DFT results

Formula  Space group  System  observed  Method  Remark  net magnetization [Bohr magnetons per atom]
Au$_{6}$PdCr  No. 12  -  -  optB88-vdW  -  0.53
UCu2P2O10  C2/m  +3% biaxial strain in the (010) plane  -  HSE03  -  0.00
MnFeCo2Ni  Fmm2  +2.4% biaxial strain in the (001) plane, other dimensions held  -  GGA-PBEsol  -  1.55
MnB2GeO6  R-3  spins ferromagnetic  -  HISS  -  0.50
MnF3  C2/c  spins parallel  -  r2SCAN-L  -  1.00
Fe2Co5Ni3  P3m1  -  -  GGA-PBEsol  -  1.44
ilmenite-type MnGeO3  R-3  -1.5% biaxial strain in the (0001) plane  -  r2SCAN+rVV10  -  0.00
PbMn$_{2}$YSi  No. 107  -  -  GGA-PBEsol  not the ground state  0.81
fcc Ni  -  uniaxial [111] strain of -1.5%  unstrained Ni (fcc, Fm-3m): saturation moment per atom = 0.6 μB  vdW-DF-cx  -  0.61
Ni$_{3}$Pd$_{2}$PtCo$_{4}$  No. 99  -  -  GGA-PBEsol  -  1.00
NiCr$_{3}$Na$_{4}$O$_{8}$  No. 10  -  -  PBE+U  -  0.62
Fe2Au5Si  Pbam  -  -  DFT-LDA  not the ground state  0.74
FeMn2PtNi4  Pmmm  -  -  optB86b-vdW  not the ground state  1.55
Sr2HfNiO6  P4/mmm  -1.5% equibiaxial strain in (110)  -  HSE06 hybrid DFT  -  0.00
NbMnSr$_{2}$O$_{6}$  No. 225  initially in the Fm-3m phase  -  AM05  -  0.36
CuPdPtCo  No. 216  -  -  DFT-LDA  -  0.63
OsMnTa$_{2}$  No. 123  -  -  DFT-LDA  -  0.04
LuMn6Se8  Fm-3m  +1% uniaxial strain along [111]  -  GGA-PBEsol  not the ground state  1.70
BaIrPbO6  P312  -  -  DFT-LDA  -  0.00
Cu$_{2}$Ni$_{5}$Ru  No. 187  -  -  AM05  -  0.36
CoRhCaP$_{2}$  No. 119  8 GPa  -  GGA-PBEsol  -  0.00
CoCuP$_{2}$O$_{7}$  No. 5  16 GPa  -  HSE06 hybrid DFT  doubtful  0.36
NbTaCrN$_{3}$  No. 156  -  -  WC  -  0.33
PtCo$_{2}$Nb  No. 225  -  -  r2SCAN meta-GGA  -  0.89
In$_{2}$Gd  No. 191  -  -  GGA-PBEsol  -  2.38
VTiO$_{4}$  No. 26  under biaxial strain of +1.5% in the (001) plane, other dimensions fixed  -  HSE03  -  0.17
Fe$_{7}$CoB$_{4}$  No. 38  9 GPa  -  GGA-PBEsol  -  0.94
VTiW$_{2}$O$_{8}$  No. 65  -  -  HSE06 hybrid DFT  not the ground state  0.25
Pd$_{3}$Mn$_{2}$Fe$_{2}$  No. 160  -  -  GGA-PBEsol  not the ground state  1.94
Mn5ZnGa4  P4/mmm  -  -  r2SCAN meta-GGA  -  1.40
Pt$_{9}$MnHf$_{2}$  No. 123  -  -  rSCAN  -  0.41
InAgCoMg  No. 111  lattice fixed to that of MgIrAgIn  -  GGA-PBEsol  doubtful  0.02